Computed values

a-GaZnO (Ga:Zn = 5:1), O atom (bonded to 2 Ga and 1 Zn; 2.80 Å from the defect) at an O vacancy (charge +2; the missing O was bonded to 2 Ga and 1 Zn; nearest metals Ga at 1.6 Å, Ga at 2.4 Å, Zn at 2.8 Å, Ga at 3.4 Å and Ga at 3.6 Å) / HSE06 on r2SCAN geometries (remark: such values missed their lab check; a learned potential made the glass) / quadrupole coupling C_Q of ¹⁷O 6.09 MHz
a-InZnO (In:Zn = 1:2), O atom (bonded to 1 In and 2 Zn at 1.90 to 2.09 Å), melt-quench model no. 4, without defects / HSE06 on r2SCAN geometries (remark: such values missed their lab check; a learned potential made the glass) / quadrupole coupling C_Q of ¹⁷O 4.76 MHz